Simulation summary

m-HfO2, As_{Hf}, net charge +1 e by DFT-r2SCAN => As–O distance (7th nearest O atom) 2.89 Å, bond-stretching force constant k between As and its 7th closest O atom -1.6 eV/Å²